Simulation summary

Q: What does r2SCAN + T-matrix and Boltzmann transport give for a substitutional Mn impurity at the In site (Mn_In) in indium gallium zinc oxide (space group R3m) (ordered structure, charge state +1, 3 unpaired electrons, free-carrier scattering neglected, defect concentration 1 × 10²⁰ cm⁻³) (remark: this method missed its lab check on dopants that give free carriers; leaves out scattering by the defect's spin or reorientation; the change in the bonds probably reaches beyond the atoms calculated; the real, disordered material conducts heat much less well)?
A: The mean phonon-defect scattering rate from the mass change alone (0.5 THz) is 0.0043 ns⁻¹, the mean phonon-defect scattering rate from the mass change alone (1 THz) is 0.065 ns⁻¹, the mean phonon-defect scattering rate from the mass change alone (1.5 THz) is 0.33 ns⁻¹, the mean phonon-defect scattering rate from the mass change alone (2 THz) is 0.76 ns⁻¹, the mean phonon-defect scattering rate from the mass change alone (3 THz) is 12 ns⁻¹ and the mean phonon-defect scattering rate from the mass change alone (4 THz) is 14 ns⁻¹.

Q: What does r2SCAN + T-matrix and Boltzmann transport give for a substitutional La impurity at the Be site (La_Be) in wurtzite beryllium oxide (space group P63mc) (charge state +1, free-carrier scattering neglected, defect concentration 1 × 10²⁰ cm⁻³) (remark: this method missed its lab check on dopants that give free carriers)?
A: The mean phonon-defect scattering rate from the mass change alone (3 THz) is 46 ns⁻¹, the mean phonon-defect scattering rate from the mass change alone (4 THz) is 750 ns⁻¹, the mean phonon-defect scattering rate from the mass change alone (6 THz) is 100 ns⁻¹, the mean phonon-defect scattering rate from the mass change alone (8 THz) is 52 ns⁻¹, the mean phonon-defect scattering rate from the mass change alone (12 THz) is 48 ns⁻¹ and the mean phonon-defect scattering rate from the mass change alone (16 THz) is 58 ns⁻¹.

Task: estimate the HSE06 (partly with r2SCAN force constants) + T-matrix and Boltzmann transport result for a substitutional Cr impurity at the In site (Cr_In) in c-indium(III) oxide (indium site of point symmetry C2, charge-neutral, total spin moment 3 μ_B per defect, defect density 1e20 cm⁻³) (remark: the same calculation in r2SCAN missed its lab check; leaves out scattering by the defect's spin or reorientation).
Answer: mean phonon-defect scattering rate from the mass change alone (0.5 THz) 0.0043 ns⁻¹, mean phonon-defect scattering rate from the mass change alone (1 THz) 0.066 ns⁻¹, mean phonon-defect scattering rate from the mass change alone (1.5 THz) 0.33 ns⁻¹, mean phonon-defect scattering rate from the mass change alone (2 THz) 1.0 ns⁻¹, mean phonon-defect scattering rate from the mass change alone (3 THz) 5.8 ns⁻¹ and mean phonon-defect scattering rate from the mass change alone (4 THz) 23 ns⁻¹

Q: What does r2SCAN + T-matrix and Boltzmann transport give for a substitutional Fe impurity at the Si site (Fe_Si) in 4H-silicon carbide (space group P63mc) (4H polytype, hexagonal silicon site, q = +2, 2 unpaired spins, without phonon-carrier scattering, defect density 1e20 cm⁻³) (remark: this method missed its lab check on dopants that give free carriers; leaves out scattering by the defect's spin or reorientation)?
A: The mean phonon-defect scattering rate from the mass change alone (2 THz) is 0.076 ns⁻¹, the mean phonon-defect scattering rate from the mass change alone (3 THz) is 0.44 ns⁻¹, the mean phonon-defect scattering rate from the mass change alone (4 THz) is 1.8 ns⁻¹, the mean phonon-defect scattering rate from the mass change alone (6 THz) is 22 ns⁻¹, the mean phonon-defect scattering rate from the mass change alone (8 THz) is 100 ns⁻¹ and the mean phonon-defect scattering rate from the mass change alone (12 THz) is 46 ns⁻¹.

Q: What does HSE06 (partly with r2SCAN force constants) + T-matrix and Boltzmann transport give for a substitutional B impurity at the Zr site (B_Zr) in monoclinic zirconium dioxide (q = -1, B relaxed off-site to a vacancy–interstitial-like geometry, no electron–phonon scattering, defect density 1e20 cm⁻³) (remark: the same calculation in r2SCAN missed its lab check on dopants that give free carriers; the host's anharmonic force constants fit less well than usual)?
A: The mean phonon-defect scattering rate from the mass change alone (8 THz) is 54 ns⁻¹.

Q: What does r2SCAN + T-matrix and Boltzmann transport give for a substitutional P impurity at the O site (P_O) in monoclinic hafnia (threefold-coordinated O site, charge state -1, P displaced off-site on relaxation, free-carrier scattering neglected, defect concentration 1×10²⁰ cm⁻³) (remark: this method missed its lab check on dopants that give free carriers; the host's anharmonic force constants fit less well than usual)?
A: The mean phonon-defect scattering rate from the mass change alone (1.5 THz) is 0.0093 ns⁻¹, the mean phonon-defect scattering rate from the mass change alone (2 THz) is 0.029 ns⁻¹, the mean phonon-defect scattering rate from the mass change alone (3 THz) is 0.22 ns⁻¹, the mean phonon-defect scattering rate from the mass change alone (4 THz) is 2.1 ns⁻¹, the mean phonon-defect scattering rate from the mass change alone (6 THz) is 14 ns⁻¹ and the mean phonon-defect scattering rate from the mass change alone (8 THz) is 27 ns⁻¹.

Q: What does HSE06 (partly with r2SCAN force constants) + T-matrix and Boltzmann transport give for N on O's site in wurtzite ZnO (space group P63mc) (charge +1, 2 unpaired electrons, no free-carrier scattering, 1e20 defects/cm³) (remark: the same calculation in r2SCAN missed its lab check on dopants that give free carriers; leaves out scattering by the defect's spin or reorientation; from a small supercell, whose images affect the defect strongly)?
A: The mean phonon-defect scattering rate from the mass change alone (1.5 THz) is 0.00064 ns⁻¹, the mean phonon-defect scattering rate from the mass change alone (2 THz) is 0.0019 ns⁻¹, the mean phonon-defect scattering rate from the mass change alone (3 THz) is 0.014 ns⁻¹ and the mean phonon-defect scattering rate from the mass change alone (4 THz) is 0.015 ns⁻¹.

Q: What does PBEsol (partly with r2SCAN force constants) + T-matrix and Boltzmann transport give for Te on Si's site in diamond cubic Si (space group Fd-3m) (neutral, 1e20 defects/cm³) (remark: the same calculation in r2SCAN missed its lab check; rough, as its electronic state depends on the k-points; sensitive to a small gap between the defect's levels)?
A: The mean phonon-defect scattering rate from the mass change alone (1 THz) is 0.51 ns⁻¹, the mean phonon-defect scattering rate from the mass change alone (1.5 THz) is 4.0 ns⁻¹, the mean phonon-defect scattering rate from the mass change alone (2 THz) is 30 ns⁻¹, the mean phonon-defect scattering rate from the mass change alone (3 THz) is 140 ns⁻¹, the mean phonon-defect scattering rate from the mass change alone (4 THz) is 53 ns⁻¹ and the mean phonon-defect scattering rate from the mass change alone (6 THz) is 52 ns⁻¹.

Task: estimate the PBEsol (partly with r2SCAN force constants) + T-matrix and Boltzmann transport result for a substitutional Al impurity at the Sn site (Al_Sn) in rutile tin dioxide (charge-neutral paramagnetic centers with 1 unpaired electron, N_def = 1×10^20 cm^-3) (remark: the same calculation in r2SCAN missed its lab check; leaves out scattering by the defect's spin or reorientation; sensitive to a small gap between the defect's levels).
Answer: mean phonon-defect scattering rate from the mass change alone (1.5 THz) 0.50 ns⁻¹, mean phonon-defect scattering rate from the mass change alone (2 THz) 1.7 ns⁻¹, mean phonon-defect scattering rate from the mass change alone (3 THz) 10 ns⁻¹, mean phonon-defect scattering rate from the mass change alone (4 THz) 35 ns⁻¹, mean phonon-defect scattering rate from the mass change alone (6 THz) 48 ns⁻¹ and mean phonon-defect scattering rate from the mass change alone (8 THz) 63 ns⁻¹

Q: What does HSE06 (partly with r2SCAN force constants) + T-matrix and Boltzmann transport give for S on As's site in cubic BAs (space group F-43m) (neutral, 1 unpaired electron, 1e20 defects/cm³) (remark: the same calculation in r2SCAN missed its lab check; leaves out scattering by the defect's spin or reorientation; from a small supercell, whose images affect the defect strongly; the force constants are rough)?
A: The mean phonon-defect scattering rate from the mass change alone (1.5 THz) is 0.067 ns⁻¹, the mean phonon-defect scattering rate from the mass change alone (2 THz) is 0.21 ns⁻¹, the mean phonon-defect scattering rate from the mass change alone (3 THz) is 1.1 ns⁻¹, the mean phonon-defect scattering rate from the mass change alone (4 THz) is 4.1 ns⁻¹, the mean phonon-defect scattering rate from the mass change alone (6 THz) is 29 ns⁻¹ and the mean phonon-defect scattering rate from the mass change alone (8 THz) is 51 ns⁻¹.

Task: estimate the HSE06 (partly with r2SCAN force constants) + T-matrix and Boltzmann transport result for a substitutional Mn impurity at the Ga site (Mn_Ga) in β-gallium(III) oxide (space group C2/m) (octahedral Ga site, neutral charge state with 4 unpaired electrons, defect concentration 1×10²⁰ cm⁻³) (remark: the same calculation in r2SCAN missed its lab check; leaves out scattering by the defect's spin or reorientation).
Answer: mean phonon-defect scattering rate from the mass change alone (1.5 THz) 0.019 ns⁻¹, mean phonon-defect scattering rate from the mass change alone (2 THz) 0.070 ns⁻¹, mean phonon-defect scattering rate from the mass change alone (3 THz) 0.36 ns⁻¹, mean phonon-defect scattering rate from the mass change alone (4 THz) 3.1 ns⁻¹ and mean phonon-defect scattering rate from the mass change alone (6 THz) 5.7 ns⁻¹

Q: What does r2SCAN + T-matrix and Boltzmann transport give for Ge on Te's site in ZnTe (space group F-43m) (charge -2, no free-carrier scattering, 1e20 defects/cm³) (remark: this method missed its lab check on dopants that give free carriers; the change in the bonds probably reaches beyond the atoms calculated)?
A: The mean phonon-defect scattering rate from the mass change alone (0.5 THz) is 0.016 ns⁻¹, the mean phonon-defect scattering rate from the mass change alone (1 THz) is 0.33 ns⁻¹, the mean phonon-defect scattering rate from the mass change alone (1.5 THz) is 3.1 ns⁻¹ and the mean phonon-defect scattering rate from the mass change alone (2 THz) is 8.4 ns⁻¹.

Q: What does PBEsol (partly with r2SCAN force constants) + T-matrix and Boltzmann transport give for a substitutional Ir impurity at the Ga site (Ir_Ga) in zincblende gallium arsenide (1 × 10²⁰ cm⁻³ defects in the +1 charge state, 1 unpaired electron each, excluding scattering by free carriers) (remark: the same calculation in r2SCAN missed its lab check on dopants that give free carriers; leaves out scattering by the defect's spin or reorientation; rough, as its electronic state depends on the k-points)?
A: The mean phonon-defect scattering rate from the mass change alone (0.5 THz) is 0.047 ns⁻¹, the mean phonon-defect scattering rate from the mass change alone (1 THz) is 1.5 ns⁻¹, the mean phonon-defect scattering rate from the mass change alone (1.5 THz) is 47 ns⁻¹, the mean phonon-defect scattering rate from the mass change alone (2 THz) is 39 ns⁻¹, the mean phonon-defect scattering rate from the mass change alone (3 THz) is 22 ns⁻¹ and the mean phonon-defect scattering rate from the mass change alone (4 THz) is 13 ns⁻¹.

Q: What does r2SCAN + T-matrix and Boltzmann transport give for a substitutional As impurity at the Se site (As_Se) in cubic zinc selenide (charge state -1, free-carrier scattering neglected, defect concentration 1 × 10²⁰ cm⁻³) (remark: this method missed its lab check on dopants that give free carriers; the change in the bonds probably reaches beyond the atoms calculated)?
A: The mean phonon-defect scattering rate from the mass change alone (0.5 THz) is 6.7e-05 ns⁻¹, the mean phonon-defect scattering rate from the mass change alone (1 THz) is 0.0014 ns⁻¹, the mean phonon-defect scattering rate from the mass change alone (1.5 THz) is 0.011 ns⁻¹, the mean phonon-defect scattering rate from the mass change alone (2 THz) is 0.054 ns⁻¹ and the mean phonon-defect scattering rate from the mass change alone (3 THz) is 0.055 ns⁻¹.